Calculated properties

Task: estimate the RPBE//rev-vdW-DF2 result for the Langmuir–Hinshelwood step Al(N(CH₃)₂)2* + Ti(CH₃)Cl₃* → Al(N(CH₃)₂)2Cl* + Ti(CH₃)Cl₂* on the Al-terminated Al₃Ti(110) slab.
Answer: activation energy relative to the separately adsorbed reactants 0.82 eV

Q: What does RPBE//r2SCAN+rVV10 give for the reaction H2O → OH* + H* (dissociative adsorption) on h-BN monolayer (cell area 1.35 nm²) (remark: not checked against measurements)?
A: The E(pre-reaction complex) − E(surface) − E(gas-phase reactant) is 0.03 eV and the energy change on forming the product from the separated reactants is 1.43 eV.

Task: estimate the CCSD(T)//ωB97X-D3(BJ) result for the bimolecular gas-phase O-transfer step from Ru(CH₂CHCHCH₂)(CO)₂ + N₂O to RuO(CH₂CHCHCH₂)(CO)₂ + N₂ (remark: the same calculation in ωB97M-V missed its lab check on transition metals' reaction enthalpies).
Answer: ΔH_rxn at 298 K -130.4 kJ mol⁻¹

Task: estimate the r2SCAN+rVV10 result for the reaction N-H* + SnCl4 → N-SnCl3* + HCl (first ligand exchange) on β-Si₃N₄(0001) terminated with 6.0 NH₂ and 6.0 NH groups per nm² (cell area 1.50 nm²).
Answer: E_HOMO − E_vac of the slab before the reaction step -4.24 eV, position of the initial slab's lowest empty electronic state relative to E_vac -0.54 eV, vacuum-aligned highest occupied eigenvalue of the slab in the final state without any gas-phase product -5.01 eV and slab LUMO energy relative to vacuum after the reaction step (any gaseous product removed) -3.10 eV

Task: estimate the r2SCAN result for an O atom (bonded to 2 In and 1 Ga; 3.30 Å from the defect) at interstitial H (charge -1; as H on metal; nearest metals Ga at 1.6 Å, Ga at 2.9 Å, In at 3.0 Å, Zn at 3.5 Å and Ga at 3.5 Å) in amorphous In-Ga-Zn oxide (In:Ga:Zn = 3:2:1) (remark: such values missed their lab check; a learned potential made the glass; usually not the lowest form at this charge).
Answer: oxygen-17 quadrupolar coupling C_Q 5.96 MHz and asymmetry parameter η of the electric field gradient tensor 0.42

Task: estimate the HSE06-D3//r2SCAN+rVV10 result for OH adsorbed on α-cristobalite SiO2(101) with 4.9 Si-H per nm² (coverage 0.61 per nm², reacted: its O on 1 Si, H came loose from the slab, and in the surface 1 Si-H bond opened) (remark: not checked against measurements; other products may be lower).
Answer: adsorption energy with surface reaction, referenced to the gas-phase molecule (exothermic negative) -1.73 eV

Task: estimate the HSE06 result for a Si dangling bond (backed by two C and one N) with added NH2 near the interface of nitrided SiO2 on 4H-SiC(11-20) (0.7 Å into the 4H-SiC from interface 2) (remark: one site in one model; shallow levels aren't counted; a lower structure may be missing; its depth differs with its charge).
Answer: stable charge state across the 4H-SiC band gap 0.00 e

Task: estimate the r2SCAN+rVV10 result for monolayer H-WTe₂ on a monolayer of polar CuInP₂S₆ (√3×√3 on 1×1 cells, rotated by 30°, the polar layer strained to fit, the polar layer's dipole towards H-WTe2, which lies on its side with the Cu) (remark: not checked against measurements).
Answer: valence band offset (H-WTe2's edge minus the polar layer's) 1.115 eV, valence band edge of H-WTe2 relative to the vacuum below the polar layer -5.507 eV, conduction band offset (H-WTe2's edge minus the polar layer's) 0.119 eV and conduction band edge of H-WTe2 relative to the vacuum below the polar layer -4.330 eV

Task: estimate the harmonic transition-state theory on r2SCAN+rVV10//rev-vdW-DF2 result for the reaction Ta(CH3O)N* + H* → TaN* + CH3OH* on N-terminated ε-TaN(10-11) (remark: the same calculation in rev-vdW-DF2 missed its lab check on barriers; a much lower path may exist).
Answer: log10 of the site-normalized forward rate constant in s⁻¹ at unit coverages, 200 °C -21.9, log10 of the site-normalized forward rate constant in s⁻¹ at unit coverages, 300 °C -15.9, log10 of the site-normalized forward rate constant in s⁻¹ at unit coverages, 400 °C -11.7 and log10 of the backward rate constant in site⁻¹ s⁻¹ at 300 °C and unit coverages 3.2

Task: estimate the HSE06 (partly with r2SCAN force constants) + T-matrix and Boltzmann transport result for Bᵢ in GaInZnO₄ in R3m (modeled as ordered, 1 x 10^20 defects per cm^3 of charge +3, ignoring phonon scattering by free carriers, mean over all directions) (remark: the same calculation in r2SCAN missed its lab check on dopants that give free carriers; the defect's scattering is probably a little low; the real, disordered material conducts heat much less well; probably a little high, from the phonon mesh).
Answer: decrease in the lattice contribution to the thermal conductivity at room temperature 42 % and extra thermal resistivity at room temperature 29 m K/kW

Q: What does r2SCAN molecular dynamics give for the recoil ejection of H2O from the surface of amorphous HfO2 with 6.7 OH per nm², then modified (added HF: 6.7 per nm²) (kick to the intact H₂O along +normal (outward), no covalent anchoring, H topmost atom, cell area 1.19 nm², 0 K) (remark: not checked against measurements; may be off, as the trajectory didn't conserve energy well; a learned potential made the glass)?
A: The estimated outward kinetic energy of the ejected H₂O after a recoil of 1.017 eV is 0.03 eV.

Task: estimate the r2SCAN+rVV10 result for Ta(NMe2)5 adsorbed on bare wurtzite ZnO(10-10) (adsorbed without dissociation, 0.54/nm²).
Answer: surface distortion energy 1.26 eV, distortion energy of the adsorbate, E_dist,ads 2.78 eV, interaction energy between the distorted adsorbate and distorted surface -6.56 eV and E_ads,nl (nonlocal dispersion part of the adsorption energy) -1.13 eV

Task: estimate the optB88-vdW//rev-vdW-DF2 result for Cl adlayer on the Rh(100) surface (supercell area of 1.16 nm²).
Answer: mean energy of formation per adsorbate from Cl₂(g) at 10.3 per nm² -1.77 eV and mean energy of formation per adsorbate from Cl₂(g) at 13.8 per nm² -1.08 eV

Q: What does r2SCAN+rVV10 give for an In atom (in C2H6In; bonded to 2 C, and to O of the surface) of the adsorbed product of the step InMe3 → InMe2* + Me* on Ru(0001) slab with an ordered (2×2) overlayer of O adatoms in threefold hcp positions (¼ monolayer) (areal coverage of 0.99 per square nanometer) (remark: the product may have lower forms)?
A: The In-C bond distance is 2.13 angstrom, the length of the In-O bond to the substrate is 2.15 angstrom and the Δz above the uppermost heavy atom of the adsorbate-free surface is 2.2 angstrom.

Q: What does PBEsol give for perovskite-phase SrZrO₃ with 2 gallium substituted for zirconium and 1 oxygen vacancy for every 8 formula units (lowest-total-energy arrangement found, relaxed lattice and positions, Amm2, c ≥ b ≥ a in pseudocubic axes) (remark: the same calculation in PBEsol on the r2SCAN+rVV10 structure missed its lab check; its symmetry isn't settled)?
A: The clamped-ion permittivity ε∞,a is 4.58, the b-axis optical permittivity is 4.58 and the optical dielectric constant along the c axis is 4.46.

Q: What does rev-vdW-DF2 give for COOH(ads) on NiAl(100) with Al termination (remark: this method missed its lab check)?
A: The formation energy relative to H₂O(g), CH₄(g) and H₂(g) is 0.36 eV.